gas-phase reaction Sb(SiMe3)3 + H2O → Sb(SiMe3)2(OH) + SiHMe3
functional: ωB97M(2)//PBE0-D3(BJ)
remark: not checked against measurements
reaction enthalpy at 298 K: 61.2 kJ/mol

gas-phase reaction HfI4 + Si(NH2)4 → Hf(NHSi(NH2)3)I3 + HI, second reactant: a molecular model of an amino group; surface modeled: silicon nitride
functional: PBE0-D3(BJ)//ωB97X-D3(BJ)
remark: not checked against measurements; the pair has a much lower bound form, so the molecule may stay on the site instead; the new group bends back onto the metal, which a surface may not allow
reaction enthalpy at 298 K: -20.6 kJ/mol

gas-phase reaction CoCp(CO) + SiH3NHSiH3 → CoH(N(SiH3)2)Cp(CO), second reactant: a molecular model of an imide bridge; surface modeled: silicon nitride
functional: PW6B95-D3(BJ)//ωB97X-D3(BJ)
remark: not checked against measurements
reaction enthalpy at 298 K: 34.9 kJ/mol

gas-phase abstraction reaction of H atoms with MoOCl4 to give MoOCl3 and HCl
functional: CCSD(T)//ωB97X-D3(BJ)
remark: the same calculation in ωB97M-V missed its lab check on transition metals' reaction enthalpies
reaction enthalpy at 298 K: -234.7 kJ/mol

gas-phase reaction Al(C2H5)2(dmap) → Al(C2H5)2 + dmap, dmap: 1-dimethylamino-2-propoxide
functional: RPBE//PBE0-D3(BJ)
remark: not checked against measurements
reaction enthalpy at 298 K: 433.5 kJ/mol

gas-phase ligand exchange GeCl4 + Al(N(CH3)2)3 → GeCl3N(CH3)2 + Al(N(CH3)2)2Cl
functional: ωB97M-V//ωB97X-D3(BJ)
remark: not checked against measurements
reaction enthalpy at 298 K: -52.6 kJ/mol
Gibbs energy of reaction at 100 °C and 1 bar: -64.5 kJ/mol
Gibbs energy of reaction at 200 °C and 1 bar: -67.4 kJ/mol
Gibbs energy of reaction at 300 °C and 1 bar: -70.3 kJ/mol
Gibbs energy of reaction at 400 °C and 1 bar: -73.1 kJ/mol

gas-phase reaction AlHF2 → AlHF + F
functional: CCSD(T)//PBE0-D3(BJ)
remark: not checked against measurements
reaction enthalpy at 298 K: 661.7 kJ/mol

gas-phase reaction HfCp2Cl2 + SiH(OSiH3)3 → Hf(Si(OSiH3)3)Cp2Cl + HCl, second reactant: a molecular model of a hydride; surface modeled: silica
functional: PBE0-D3(BJ)//ωB97X-D3(BJ)
remark: not checked against measurements
reaction enthalpy at 298 K: 140.0 kJ/mol

MoO2Cl2 + SiH4 → MoH(O)(SiH3O)Cl2 (addition, gas phase)
functional: ωB97M-V//ωB97X-D3(BJ)
remark: not checked against measurements
reaction enthalpy at 298 K: -40.7 kJ/mol
Gibbs energy of reaction at 100 °C and 1 bar: 7.5 kJ/mol
Gibbs energy of reaction at 200 °C and 1 bar: 21.1 kJ/mol
Gibbs energy of reaction at 300 °C and 1 bar: 34.7 kJ/mol
Gibbs energy of reaction at 400 °C and 1 bar: 48.1 kJ/mol

gas-phase silylation reaction ZnCl2 + SiHCl3 → Zn(SiCl3)Cl + HCl
functional: PW6B95-D3(BJ)//ωB97X-D3(BJ)
remark: not checked against measurements
reaction enthalpy at 298 K: 85.7 kJ/mol

the gas-phase reaction Al(N(CH3)2)2(MeCp) → AlH(N(CH3)2)(MeCp) + CH3NCH2
functional: r2SCAN-D4//PBE0-D3(BJ)
remark: not checked against measurements
reaction enthalpy at 298 K: 149.0 kJ/mol

reaction of TiF4 with H2O2 to form Ti(OOH)F3 and HF in the gas phase
functional: ωB97M-V//ωB97X-D3(BJ)
remark: this method missed its lab check on transition metals' reaction enthalpies
reaction enthalpy at 298 K: 23.2 kJ/mol
Gibbs energy of reaction at 100 °C and 1 bar: 24.9 kJ/mol
Gibbs energy of reaction at 200 °C and 1 bar: 25.2 kJ/mol
Gibbs energy of reaction at 300 °C and 1 bar: 25.3 kJ/mol
Gibbs energy of reaction at 400 °C and 1 bar: 25.3 kJ/mol

the gas-phase reaction Sn(nPr)4 → SnH(nPr)3 + propene
functional: CCSD(T)//PBE0-D3(BJ)
remark: not checked against measurements
reaction enthalpy at 298 K: 103.3 kJ/mol

gas-phase reaction Rh(EtCp)(CO)2 + H2 → RhH(CO)2 + EtCpH
functional: CCSD(T)//PBE0-D3(BJ)
remark: not checked against measurements
reaction enthalpy at 298 K: 192.2 kJ/mol

gas-phase reaction SiBr3CH3 → SiBr3 + CH3
functional: optB88-vdW//PBE0-D3(BJ)
remark: not checked against measurements
reaction enthalpy at 298 K: 346.3 kJ/mol

gas-phase reaction GaH2Et → GaH + C2H6
functional: r2SCAN-D4//PBE0-D3(BJ)
remark: not checked against measurements
reaction enthalpy at 298 K: 55.7 kJ/mol

gas-phase protolysis Cu(Me-amd) + HI → CuI + HMe-amd, HMe-amd: N,N'-dimethylacetamidine, Me-amd: N,N'-dimethylacetamidinate
functional: CCSD(T)//ωB97X-D3(BJ)
remark: the same calculation in ωB97M-V missed its lab check on transition metals' reaction enthalpies
reaction enthalpy at 298 K: -102.1 kJ/mol

gas-phase abstraction reaction of H atoms with CoCl2 to give CoCl and HCl
functional: r2SCAN-D4//ωB97X-D3(BJ)
remark: the same calculation in ωB97M-V missed its lab check on transition metals' reaction enthalpies
reaction enthalpy at 298 K: -15.7 kJ/mol

gas-phase reaction Hf(CH3O)(MeCp)2(CH3) + SiH3OH → Hf(OSiH3)(CH3O)(MeCp)(CH3) + MeCpH, second reactant: a molecular model of a lone silanol, in its smallest model; surface modeled: silica; MeCpH: 1-methylcyclopentadiene
functional: PBE0-D3(BJ)//ωB97X-D3(BJ)
remark: not checked against measurements
reaction enthalpy at 298 K: -22.3 kJ/mol

the gas-phase reaction W(OtBu)6 + H2O → W(OH)(OtBu)5 + tBuOH
functional: ωB97M(2)//PBE0-D3(BJ)
remark: not checked against measurements
reaction enthalpy at 298 K: 1.1 kJ/mol

gas-phase reaction Al(CH3CH(CH3)O)(CH3)2 + B(OH)(OSiH3)2 → Al(OB(OSiH3)2)(CH3)2 + CH3CH(CH3)OH, second reactant: a molecular model of boron's hydroxyl; surface modeled: silica
functional: PBE0-D3(BJ)//ωB97X-D3(BJ)
remark: not checked against measurements; the pair has a much lower bound form, so the molecule may stay on the site instead; the new group bends back onto the metal, which a surface may not allow
reaction enthalpy at 298 K: -16.9 kJ/mol

gas-phase reaction Ga(iPr-amd)3 + H2O → Ga(OH)(iPr-amd)2 + HiPr-amd, iPr-amd: N,N'-diisopropylacetamidinato
functional: ωB97M-V//PBE0-D3(BJ)
remark: not checked against measurements
reaction enthalpy at 298 K: 7.1 kJ/mol
Gibbs energy of reaction at 298 K and 1 bar: -19 kJ/mol
Gibbs energy of reaction at 500 K and 1 bar: -36 kJ/mol
Gibbs energy of reaction at 700 K and 1 bar: -53 kJ/mol

insertion MoO2I2(g) + SiF2(g) → MoO2(SiF2I)I(g)
functional: PW6B95-D3(BJ)//ωB97X-D3(BJ)
remark: the same calculation in ωB97M-V missed its lab check on transition metals' reaction enthalpies; a species has a lower, rearranged form
reaction enthalpy at 298 K: -84.7 kJ/mol

gas-phase reaction MgEt2 + NH3 → MgEt(NH2) + C2H6
functional: ωB97M-V//PBE0-D3(BJ)
remark: not checked against measurements
reaction enthalpy at 298 K: -91.5 kJ/mol
Gibbs energy of reaction at 298 K and 1 bar: -96 kJ/mol
Gibbs energy of reaction at 500 K and 1 bar: -99 kJ/mol
Gibbs energy of reaction at 700 K and 1 bar: -103 kJ/mol